Q: What does r2SCAN+rVV10 give for the ligand transfer F* + BCl3 → Cl* + BFCl2, which hands Cl to a top Al atom (originally bonded to 4 F and 2 O) on amorphous AlOF (in-plane supercell area: 1.39 nm2) (remark: one site of one small amorphous model; the starting site has a lower form)?
A: The bond distance of the new Cl–Al bond in the final state is 2.60 Å.